{"compound": "cadmium uranium oxide Cd₂UO₅", "space_group": "C2/c", "method": "r²SCAN", "energy separation between the two highest valence bands [eV]": 0.07}
{"compound": "ordered Mg₀.₅Zn₀.₅Co₂S₄", "space_group": "F4̄3m", "method": "r²SCAN", "energy separation between the two highest valence bands [eV]": 0.00}
{"compound": "Mg3Ir2Si3", "space_group": "Pnma", "method": "r²SCAN", "atomic volume [A^3/atom]": 17.0}
{"compound": "intermetallic Pt₃Tl₂", "space_group": "P6₃/mmc", "method": "r²SCAN", "ε″ (interband, 0.5 eV)": 64, "ε″ (interband, 0.75 eV)": 72, "ε″ (interband, 1 eV)": 40, "ε″ (interband, 1.25 eV)": 33, "ε″ (interband, 1.5 eV)": 29, "ε″ (interband, 2 eV)": 37}
{"compound": "ScPt2Si", "space_group": "Cmcm", "method": "r²SCAN", "unscreened Drude plasma energy [eV]": 3.75, "smallest principal Drude plasma energy ħω_p [eV]": 2.91, "lowest plasmon energy [eV]": 17.64, "percentage of solar radiation absorbed by an opaque slab [%]": 51, "daylight transmission at 10 nm thickness [%]": 20, "width of the hyperbolic region [eV]": 0.07}
{"compound": "Cu6TiVSe8", "space_group": "P-4m2", "method": "r²SCAN", "plasma energy ħω_p [eV]": 1.64, "r.m.s. Fermi speed [×10⁵ m/s]": 2.04, "interconnect figure of merit ρλ [×10⁻¹⁶ Ω m²]": 41.1}
{"compound": "intermetallic CoRh₃Ga₂", "space_group": "P4/mmm", "method": "r²SCAN", "DOS at EF [per eV per atom]": 0.52}
{"compound": "UO₂(H₂AsO₄)₂·H₂O", "space_group": "C2/c", "method": "r2SCAN+rVV10", "nearest-neighbour H–O distance [Å]": 0.97, "nearest-neighbour As–O distance [Å]": 1.68, "nearest-neighbour U–O distance [Å]": 1.78}
{"compound": "BiLa₆Sb₃Te₂", "space_group": "C2/m", "method": "r2SCAN+rVV10", "DOS at EF [per eV per atom]": 0.38}
{"compound": "barium zinc gallium phosphide BaZn₂GaP", "space_group": "I4mm", "method": "r²SCAN", "size of the Zn NMR quadrupolar coupling CQ [MHz]": 11.7, "highest ν_NQR(Zn) [MHz]": 3.19, "Vzz(Ga) [×10²¹ V/m²]": 5.50, "electric field gradient asymmetry η at the gallium nucleus": 0.00, "size of the Ga NMR quadrupolar coupling CQ [MHz]": 22.7, "highest ν_NQR(Ga) [MHz]": 11.4}
{"compound": "Sc₃CNS", "space_group": "P3̄m1", "method": "r²SCAN", "remark": "metallic, and in good metals electrons carry most of the heat", "bulk-to-shear modulus ratio": 1.54, "vl [km/s]": 8.48, "S-wave velocity VS [km/s]": 5.00, "Debye velocity [km/s]": 5.55, "characteristic Debye temperature Θ [K]": 686, "minimum lattice thermal conductivity [W/mK]": 1.8}
{"compound": "titanium indium antimonide Ti₁₀In₃Sb₃", "space_group": "P6̄2m", "method": "r²SCAN", "real part of the dielectric constant at a wavelength of 633 nm": -3.1, "ε2 at 633 nm": 19}
{"compound": "yttrium bismuth manganese oxide YBi₂MnO₆", "space_group": "P1", "method": "r2SCAN+U", "incompressibility [GPa]": 70}
{"compound": "NbPt3", "space_group": "Pmmn", "method": "r²SCAN", "perceptual lightness L*": 80, "CIE 1976 a* coordinate": -1, "b*": -2, "CIELAB chroma C*": 2}
{"compound": "intermetallic Y₃AgAu", "space_group": "Cmcm", "method": "r²SCAN", "E_form [eV/atom]": -0.49}
{"compound": "sodium vanadium bromide NaVBr₄", "space_group": "P1̄", "method": "r2SCAN+U+rVV10", "average Bader volume per Na atom [Å³]": 9.1, "average Bader volume per V atom [Å³]": 10.5, "average Bader volume per Br atom [Å³]": 36.0}